DFT results

## Bi₂Ti₄O₁₁ (bismuth titanium oxide) [C2/m], -1% equibiaxial strain in (001)
PBEsol results
computed VBM–CBM gap: 2.12 eV
measured: unstrained Bi2Ti4O11 (monoclinic, C2/c): optical gap = 3.24 eV (powder, UV-Vis diffuse reflectance)

## B₄N₂PAs [R3m], uniaxially strained by +0.8% along [112̄0]
HSE06 results
computed VBM–CBM gap: 0.61 eV